First-principles data

According to r²SCAN+rVV10, R-3m B6As(10-11) on P4/nmm BaHCl(001) has a work of separation of 0.70 J/m², a shortest distance across of 1.90 Å and an interface dipole of 1.60 eV.
According to r²SCAN+rVV10 with HSE06 band edges, a HfSiO4(100)/KMgF3(100) stack has a valence offset (film less substrate) of 2.04 eV and a conduction offset (film less substrate) of -0.46 eV.
According to r²SCAN+rVV10 with HSE06 band edges, Cmcm NiB(010) on Fm-3m HfO2(111) (remark: this method failed a lab check: a barrier's change between two metals on one substrate) has an electron barrier of 2.05 eV and a hole barrier of 3.38 eV.
At the r²SCAN with HSE06 band edges level, crystalline NbTaN2 in contact with a-HfSiO4, interfacial oxygen 7 nm⁻² (remark: a learned potential made the glass; doubtful) shows a hole barrier of 2.855 eV.
According to r²SCAN+rVV10 with HSE06 band edges, a RbF(100)/CuInSe2(110) stack has a valence offset (film less substrate) of -3.41 eV and a conduction offset (film less substrate) of 3.59 eV.
According to a dielectric-dependent hybrid + SOC, β-Al0.75In0.5Ga0.75O3/β-Al0.75Ga1.25O3 on a (010) β-Al1.25In0.5Ga0.25O3 substrate has an electron barrier from the first layer into the second of 0.756 eV, a computed first layer's gap of 4.964 eV and a computed second layer's gap of 5.715 eV.
At the r²SCAN+rVV10 level, the VNi3(101)/GaP(110) interface (remark: this method failed a lab check: work of separation) shows a work of separation of 3.47 J/m².
According to r²SCAN+rVV10, the HfSiO4(101)/WS2 monolayer interface (remark: an idealized interface; this method failed its lab check) has an inverse interface capacitance with relaxed ions of 5.6 m²/F and an added equivalent oxide thickness with relaxed ions of 1.9 Å.
At the r²SCAN+rVV10 with HSE06 band edges level, LiGa(100)/YPtSb(100) (remark: this method failed a lab check: a barrier's change between two metals on one substrate) shows an electron barrier of 0.74 eV and a hole barrier of -0.10 eV.
At the r²SCAN+rVV10 level, the TiH2(112)/Si3Ge(112) [diamond structure (110)] interface shows a shortest distance across of 2.39 Å and an interface dipole of -1.82 eV.
At the r²SCAN level, crystalline HfAlC2 in contact with a-HfO2, interfacial oxygen 4.5 nm⁻² (remark: a learned potential made the glass; this method failed its lab check) shows an effective work function of 3.645 eV.
According to r²SCAN, Cr3Ge on Ge(001) has an interface energy of 1.78 J/m².
According to dielectric-dependent PBE0, the MoS2 monolayer–a-Si0.8Zr0.2O2 interface (remark: a learned potential made the glass; this method failed its lab check) has a computed insulator gap of 8.981 eV.
According to r²SCAN+rVV10 with dielectric-dependent hybrid r²SCAN band edges, an AgInS2(110)/InGaAs2(112) [zincblende (110)] stack, lattice match 2 (remark: not checked against measurements) has a valence offset (film less substrate) of -1.05 eV and a conduction offset (film less substrate) of 0.12 eV.
According to a dielectric-dependent hybrid + SOC, β-Ga2O3/β-Al0.75Ga1.25O3 on β-AlGaO3(001) has an electron barrier from the first layer into the second of 0.709 eV, a computed first layer's gap of 5.256 eV and a computed second layer's gap of 5.994 eV.
At the r²SCAN+rVV10 level, the V3S(110)/Ga2AsP(100) [zincblende (110)] interface (remark: this method failed a lab check: work of separation) shows a work of separation of 2.01 J/m².
According to r²SCAN+rVV10, the SnO2(101)/TiS2(0001) interface has a work of separation of 0.40 J/m², a shortest distance across of 2.92 Å and an interface dipole of 0.55 eV.
According to r²SCAN+rVV10, the YGe(010)/hexagonal Si3N4(10-10) interface has a shortest distance across of 2.27 Å and an interface dipole of -3.14 eV.
At the r²SCAN+rVV10 with HSE06 band edges level, a Mg4Nb2O9(0001)/MoSe2(0001) stack shows a valence offset (film less substrate) of -0.69 eV and a conduction offset (film less substrate) of 3.16 eV.
At the r²SCAN level, the GaN–a-P0.8Al0.2O2.3 interface (remark: a learned potential made the glass) shows an insulator density of 1.952 g/cm³ and an insulator's optical permittivity of 1.972.
According to r²SCAN+rVV10 with HSE06 band edges, a MnF2(100)/PbS(110) stack has a valence offset (film less substrate) of -1.45 eV.
At the r²SCAN+rVV10 level, the BAs(110)/BeS(110) interface shows a work of separation of 2.10 J/m², a shortest distance across of 1.98 Å and an interface dipole of 0.95 eV.
At the r²SCAN+rVV10 with HSE06 band edges level, a KYS2(0001)/zinc-blende BN(110) stack shows a valence offset (film less substrate) of 3.68 eV and a conduction offset (film less substrate) of 1.13 eV.
At the HSE level, a CuAlSe2(110)/CuBr(110) stack (remark: this method missed its lab check) shows a valence offset (film less substrate) of -0.03 eV and a conduction offset (film less substrate) of 0.10 eV.
At the r²SCAN level, a TiNi3/GaN(000-1) Schottky junction shows an interface energy of 1.66 J/m².
At the r²SCAN+rVV10 level, the Ta(110)/HfSe2(0001) interface (remark: this method failed a lab check: work of separation) shows a work of separation of 1.57 J/m².
According to r²SCAN+rVV10, CuZn(110) on top of Ga2O3(100) (β-gallia structure) has a spacing of 2.40 Å.
At the r²SCAN+rVV10 level, Sb(0001) on top of OsB2(110) (ruthenium diboride structure) shows a work of separation of 1.16 J/m², a work of adhesion (at most twice the metal's surface energy) of 0.60 J/m², a contact angle of 0 degrees and a spacing of 2.17 Å.
At the r²SCAN+rVV10 with HSE06 band edges level, a BaZrN2(001)/GaGeTe(0001) stack shows a valence offset (film less substrate) of 0.23 eV and a conduction offset (film less substrate) of 1.41 eV.
At the r²SCAN level, interstitial O at the TiN(111)/Si(111) interface (1.95×10¹⁴/cm²) (remark: another sort of site lies lower; a lone dopant may differ; an idealized interface; this method failed its lab check) shows an electron barrier of 0.33 eV and a hole barrier of 0.45 eV.
At the r²SCAN+rVV10 level, the NbSi2(0001)/SrCuAs(0001) interface (remark: this method failed a lab check: work of separation) shows a work of separation of 1.05 J/m².
At the HSE06 + SOC level, GaSb/In0.1875Ga0.8125Sb on GaSb(001) shows an electron barrier from the first layer into the second of -0.098 eV, a hole barrier from the first layer into the second of -0.065 eV, a computed first layer's gap of 0.589 eV and a computed second layer's gap of 0.425 eV.